Computed values

Formula & Case & Method & Remark & Result \\
\hline
polar orthorhombic (Pca21) HfO2 with In on 12.5% of the cation sites and Ta on 12.5% of the cation sites & stress-free, one quasi-random Hf24In4Ta4O64 cell, uniform polarization reversal through the tetragonal structure & r2SCAN+rVV10 & not checked against measurements; the tetragonal structure is no minimum here, so the path may pass by others & ΔE$_{sw}$ (switching barrier) 77.0 meV per formula unit; energy difference between the reversed and initial states at fixed dopant positions 0.0 meV per formula unit; ½ΔP on switching, c-axis component 53.3 μC/cm² \\
polar orthorhombic ZrO$_2$ (space group Pca2₁) & (111) film at -3% biaxial strain, uniform polarization reversal with the polar and spacer layers swapping roles & LDA & not checked against measurements & ΔE$_{sw}$ (switching barrier) 21.8 meV per formula unit; ½ΔP on switching, c-axis component 62.5 μC/cm² \\
Sc-substituted wurtzite AlN (8.33% cation-site substitution) & (0001) film at -2% biaxial strain, one quasi-random Al44Sc4N48 cell, uniform polarization reversal through the layered hexagonal structure & r2SCAN & not checked against measurements & ΔE$_{sw}$ (switching barrier) 551.3 meV per formula unit; energy difference between the reversed and initial states at fixed dopant positions 0.0 meV per formula unit \\
Pca2_1 Hf$_{0.5}$Zr$_{0.5}$O$_2$:(Ga,Sc) with 3.12% Ga and 3.12% Sc on the cation sublattice and 1.56% charge-compensating V_O on the O sublattice & stress-free, one quasi-random Hf15Zr15GaScO63 cell, uniform polarization reversal with oxygen crossing the cation planes, through Pbcm & PBEsol & not checked against measurements & ΔE$_{sw}$ (switching barrier) 136.9 meV per formula unit; energy difference between the reversed and initial states at fixed dopant positions 0.2 meV per formula unit; ½ΔP on switching, c-axis component 67.8 μC/cm² \\
polar orthorhombic HfO$_2$ (space group Pca2₁) & (011) film at +2% biaxial strain, lowest unconstrained path found for polarization reversal in 32 formula units & PBEsol & not checked against measurements & ΔE$_{sw}$ (switching barrier) 25.8 meV per formula unit \\
ZrO$_2$ (polar orthorhombic Pca2₁) doped with Ca on 3.12% of the cation sublattice and charge-balanced by vacancies on 1.56% of O sites & (111) film at -3% biaxial strain, one quasi-random Zr31CaO63 cell, uniform polarization reversal with oxygen crossing the cation planes, through Pbcm & r2SCAN & not checked against measurements & ΔE$_{sw}$ (switching barrier) 120.3 meV per formula unit; energy difference between the reversed and initial states at fixed dopant positions 1.0 meV per formula unit; ½ΔP on switching, c-axis component 65.6 μC/cm² \\
yttrium-doped wurtzite AlN, 8.33% of cation sites, column-ordered along the c direction & stress-free, Al44Y4N48 cell, lowest unconstrained path found for polarization reversal in 48 formula units & HSE06 on r2SCAN+rVV10 geometries & not checked against measurements & ΔE$_{sw}$ (switching barrier) 79.5 meV per formula unit \\
cation-codoped polar orthorhombic Hf$_{0.5}$Zr$_{0.5}$O$_2$ containing Y (6.25% of cation sites) and Ta (6.25% of cation sites) & stress-free, one quasi-random Hf14Zr14Y2Ta2O64 cell, lowest unconstrained path found for polarization reversal in 32 formula units & HSE06 on r2SCAN+rVV10 geometries & not checked against measurements & ΔE$_{sw}$ (switching barrier) 44.7 meV per formula unit \\
La-substituted wurtzite AlN (16.7% cation-site substitution) & (0001) film at +2% biaxial strain, one quasi-random Al40La8N48 cell, lowest unconstrained path found for polarization reversal in 48 formula units & HSE06 on r2SCAN+rVV10 geometries & not checked against measurements & ΔE$_{sw}$ (switching barrier) 32.7 meV per formula unit \\
polar orthorhombic (Pca21) Hf0.5Zr0.5O2 with Ca on 3.12% of the cation sites and compensating vacancies on 1.56% of the O sites & (001) film at -3% biaxial strain, one quasi-random Zr16Hf15CaO63 cell, uniform polarization reversal with oxygen crossing the cation planes, through Pbcm & PBEsol & not checked against measurements & ΔE$_{sw}$ (switching barrier) 115.6 meV per formula unit; energy difference between the reversed and initial states at fixed dopant positions 0.8 meV per formula unit; ½ΔP on switching, c-axis component 64.6 μC/cm² \\
Sr and Sn co-doped wurtzite GaN (8.33% and 8.33% of cation sites, respectively) & stress-free, one quasi-random Ga40Sr4Sn4N48 cell, uniform polarization reversal through the layered hexagonal structure & PBEsol & not checked against measurements & ΔE$_{sw}$ (switching barrier) 396.1 meV per formula unit; energy difference between the reversed and initial states at fixed dopant positions 10.8 meV per formula unit; ½ΔP on switching, c-axis component 124.8 μC/cm² \\
Ca and Si co-doped wurtzite AlN (8.33% and 8.33% of cation sites, respectively) & stress-free, one quasi-random Al40Ca4Si4N48 cell, uniform polarization reversal through the layered hexagonal structure & r2SCAN & not checked against measurements & ΔE$_{sw}$ (switching barrier) 258.5 meV per formula unit; energy difference between the reversed and initial states at fixed dopant positions 1.9 meV per formula unit; ½ΔP on switching, c-axis component 132.6 μC/cm² \\